First-principles data

We ran GGA-PBE on CdO(1 1 0) (F4̄3m, no. 216) (10.9 Å thick) and found that its surface energy σ is 0.69 J m⁻². Experimentally, CdO (Fm-3m) has a mean surface energy of 0.5 J/m² (rough surface enthalpy from heat of dissolution of powder, heat of solution calorimetry).
When W6Mo (R-3) is calculated with MACE-MPA-0 (machine-learned potential), the elastic stiffness coefficient c44 is 156.0 GPa, the Voigt-Reuss-Hill Poisson ratio ν_VRH is 0.319, the longitudinal acoustic velocity (polycrystalline average) is 5.579 km/s, the transverse acoustic velocity v_T in polycrystalline form is 2.874 km/s and the Debye temperature derived from elastic moduli is 380.5 K.
We ran GGA-PBE on AlCuNi (F4̄3m, no. 216) and found that its theoretical band gap is 0.00 eV.
We ran PET-OMat-S (machine-learned potential) on CoIrSi₂(0 0 1) (P2₁, no. 4) (4.6 Å thick) and found that its surface energy σ is 1.49 J m⁻².